compound	space group	functional	result
CsLiO	Pnma, no. 62	r2SCAN	ρ 4.44 g/cm^3; E_hull (compound itself excluded from the hull) 45 meV per atom; E_coh 3.20 eV/atom
Mo2B2P	P-3m1, no. 164	the learned potential PET-MAD, at its own relaxed structure and not DFT's	volume after relaxation with a machine learning potential 11.52 Å^3/atom; MLFF-predicted E_form after MLFF relaxation -0.331 eV/atom; ML-potential decomposition energy (negative if stable, all structures relaxed with the same potential) 227 meV per atom
Ga2TeS2	Cc, no. 9	r2SCAN+rVV10	formation energy -0.63 eV/atom
PdAlO2	R-3m, no. 166	r2SCAN	minimum over directions of the r2SCAN phonon-limited resistivity ρ at room temperature 2.88 uOhm cm; resistivity anisotropy ρ_max/ρ_min (r2SCAN) 20.73; phonon contribution to the electrical resistivity at 77 K (Ziman formula) 0.55 uOhm cm; r2SCAN relative temperature coefficient of the electron-phonon resistivity, d(ln ρ)/dT, at room temperature 0.42 % per K; Drude momentum relaxation time at room temperature calculated with r²SCAN 71.1 fs; plasma energy ħω_p (r2SCAN) 4.04 eV